AM05 gives Cu2GaMnSe4 (space group I-42m) a density of states within about 0.2 eV of the Fermi level of 0.326 states/eV per atom, a spin polarisation near the Fermi level of 97.77 % and a largest spin moment on one atom of 3.832 μB.

SevenNet-l3i5 (machine-learned potential) gives tetragonal Sr$_{3}$Sc$_{2}$Cu$_{2}$O$_{5}$Se$_{2}$ (space group I4/mmm) (remark: without LO-TO splitting) a top optical phonon of 711 cm-1.

PET-OMat-S (machine-learned potential) gives tetragonal EuNiPb$_{3}$ (space group I4mm) a shear modulus (Hill average) of 8.01 GPa, a Young's modulus (Hill average) of 22.74 GPa, an elastic constant C11 of 69.95 GPa, an elastic constant C12 of 36.57 GPa, an elastic constant C13 of 37.65 GPa and an elastic constant C33 of 64.33 GPa.

HSE06 gives tetragonal Pb$_{3}$RuFe$_{2}$O$_{9}$ (space group P4/mmm) a net moment of 0.79 μB/atom.

vdW-DF predicts that MgZr2ScRu2 (space group P4/mmm) has a density of states within about 0.4 eV of the Fermi level of 0.644 states/eV per atom.

r2SCAN predicts that rhombohedral Ag$_{2}$In$_{2}$SnSb (space group R3m) has a density of states within about 0.2 eV of the Fermi level of 0.374 states/eV per atom, a shear modulus (Hill average) of 11.39 GPa, a Young's modulus (Hill average) of 32.11 GPa, an elastic constant C11 of 76.85 GPa, an elastic constant C12 of 50.36 GPa and an elastic constant C13 of 52.81 GPa.

r2SCAN predicts that tetragonal Mg$_{2}$TiO$_{4}$ (space group I$\bar{4}$2d) has a volume of 12.6 Å³/atom.

LDA gives LiIrS2 (space group P-3m1) (remark: doubtful) a mean electron mass of 0.53 m_e.

PBEsol gives monoclinic B$_{4}$SbAsP$_{2}$ (space group Pm) a calculated smallest direct gap of 0.546 eV.

r2SCAN+D3(BJ) predicts that trigonal ZnSc$_{2}$GeO$_{6}$ (space group P$\bar{3}$m1) has a volume of 11.8 Å³/atom.

HSE06 gives Co2Ag2CuNi (space group C2/m) a calculated band gap of 0.00 eV.

revM11 predicts that In5P2As2Sb (space group C2) has a calculated band gap of 4.48 eV.